Computed values

Calculations on MnAs (manganese arsenide) (Pnma) with GGA-PBEsol yield a mean density of states in a window of roughly ±0.4 eV centred on EF of 0.624 states/eV per atom, a spin polarization around the Fermi energy of -40.45 % and a largest atomic spin magnetic moment of 1.705 Bohr magnetons. Measurements on MnAs (NiAs type, P63/mmc) find an ordered moment of 3.4 μB (for Mn).